Computed values

Crystal	Space group	System	Functional	Remark	Result
YV4O8	P2_1/c, #14	element: Li	DFT-r2SCAN	-	mean binding energy of Li in the voids 1.72 eV; mean voltage on filling with Li 1.72 V; swelling on filling with Li 2.2 %; energy above rivals once filled with Li 18 meV per atom; largest strain on filling it with Li 1.2 %
Cu13CrGe3S16	P-43n	-	r2SCAN+DMFT at 600 K with a fixed double counting, paramagnetic	-	paramagnet's gap by DMFT 0.0 eV; mass enhancement by DMFT 1.04; electronic heat capacity coefficient γ by DMFT, per formula unit 35.4 mJ/(mol K²); largest instantaneous local moment along one axis by DMFT 2.01 μB; paramagnet's largest lasting local moment along one axis by DMFT 0.23 μB
Zr4Sb2O11	C2/c, #15	-	DFT-HSE06	-	calculated least direct gap 2.88 eV; calculated band gap with spin-orbit coupling 2.87 eV
Ni4Pt3	R-3m, #166	-	DFT-r2SCAN	-	energy of formation -0.07 eV per atom
YPtGe	I41md	-	the RPA on a reaction (on r2SCAN's orbitals, with some energies from r2SCAN)	from its rivals	energy given off on taking up N2 by the RPA 2.58 eV per molecule
AgInO(AsO4)	Pnma, #62	spin-restricted	r2SCAN+rVV10	-	energy of formation -1.23 eV per atom
V11Mn8Al5	P4/mmm, #123	-	DFT-r2SCAN	-	calculated band gap 0.00 eV
PdOsS3	P-1, #2	-	r2SCAN+rVV10	-	volume 16.7 Å³ per atom
Ti3Sn	Pm-3n, #223	(111) facet	DFT-r2SCAN	-	work function 3.78 eV
C14 Laves phase TiFe2	P63/mmc	-	PBEsol+DMFT at 600 K with a fixed double counting, paramagnetic	-	paramagnet's gap by DMFT 0.0 eV; mass enhancement by DMFT 1.88; electronic heat capacity coefficient γ by DMFT, per formula unit 27.9 mJ/(mol K²); largest instantaneous local moment along one axis by DMFT 1.98 μB; paramagnet's largest lasting local moment along one axis by DMFT 0.79 μB
In2V2Te5	P63/mmc	-	r2SCAN+rVV10	-	density 6.57 g/cm³; energy above competing phases 172 meV/atom; cohesive energy 3.43 eV/atom; states at Fermi level 0.57 per eV per atom
SrZn2AsP	P2_1/c, #14	-	DFT-r2SCAN	-	energy of formation -0.82 eV per atom
NbCr2C2	P6_3/mmc, #194	-	DFT-r2SCAN	-	largest atomic moment 2.14 μB; magnetisation 0.00 T; size of the spin polarisation at Fermi level 0.00 %; lead of parallel spins over the best other order -170.7 meV per magnetic atom
Sc3ZrIr4BiSb3	P-43m, #215	-	DFT-r2SCAN	-	energy of formation -0.93 eV per atom
Sc2Ge2Te5	P-3m1, #164	-	r2SCAN+rVV10	-	density 5.54 g/cm³; energy above competing phases 57 meV/atom; cohesive energy 4.00 eV/atom; states at Fermi level 0.15 per eV per atom
Li2HfTeO6	R3, #146	(0001) facet	r2SCAN+rVV10	-	surface energy 0.42 J/m²
Ti2Ga2N	P2_1/m, #11	-	DFT-r2SCAN	-	energy of formation -0.97 eV per atom
cuprous ferrite	I4_1cd, #110	-	r2SCAN+U	-	calculated least direct gap 1.34 eV
SrGe2O5	P4_3, #78	-	r2SCAN+U	-	density 5.07 g/cm³
TlCd5O(OH)6F5	P1, #1	-	r2SCAN+rVV10	-	calculated band gap 1.77 eV
Zn7Al2Sn2GeTe8	P-4m2, #115	(100) facet	r2SCAN+rVV10	perhaps lowered by a distortion	surface energy 0.57 J/m²
Ba2NbMoO6	Fm-3m	-	r2SCAN+U	-	volume 13.9 Å³ per atom
ZrSbAs	C2/m, #12	-	r2SCAN+rVV10	-	net moment 0.00 μB per atom
TiSn3O5	C2/m, #12	-	r2SCAN+rVV10	-	net moment 0.00 μB per atom
ZrTi2Nb2N5	P-6m2, #187	-	DFT-r2SCAN	-	energy of formation -1.67 eV per atom
Ti8AlC4	I4/m	(100) surface	DFT-r2SCAN	-	surface energy 2.17 J/m²
BAsO3	R3, #146	-	r2SCAN+rVV10	-	volume 13.3 Å³ per atom
ZnNbF6	P-1, #2	-	DFT-r2SCAN	-	volume 12.5 Å³ per atom
CrTiSe2	P-3m1, #164	-	DFT-r2SCAN	-	net moment 0.00 μB per atom
LiYVO4	Pbcm, #57	-	r2SCAN+U	-	energy of formation -3.01 eV per atom
zinc pyrovanadate	P2_1/c, #14	-	DFT-r2SCAN	-	energy of formation -2.23 eV per atom
V2Fe4Si5	Ibam	-	DFT-r2SCAN	-	density 6.00 g/cm³; energy above competing phases 10 meV/atom; cohesive energy 5.03 eV/atom; states at Fermi level 0.48 per eV per atom